Computed values

## BaSrCuO3 [Imm2]
r2SCAN shifted to the HSE06 gap results
theoretical absorption onset relative to the band gap: 0.36 eV
energy at which direct absorption first reaches 10 per micrometre: 3.23 eV
direct absorption coefficient at 589 nm: 0.00 per μm
ideal PCE at 0.5 μm absorber thickness (direct transitions only): 2.3 %

## Ca2Ni5Zn12 [R-3m]
r²SCAN results
principal component of the electric field gradient at the calcium site: 0.52 ×10²¹ V/m²
EFG asymmetry parameter η at the Ca site: 0.00
magnitude of C_Q(Ca): 0.514 MHz
highest Ca NQR frequency: 0.110 MHz

## La3Au2 [I4/mmm]
r²SCAN results
shortest La–Au bond length: 3.20 angstrom

## Zr6PtC4 [Cmcm]
r²SCAN results
ε″ (interband, 0.5 eV): 51
ε″ (interband, 0.75 eV): 47
ε″ (interband, 1 eV): 39
ε″ (interband, 1.25 eV): 26
ε″ (interband, 1.5 eV): 21
ε″ (interband, 2 eV): 12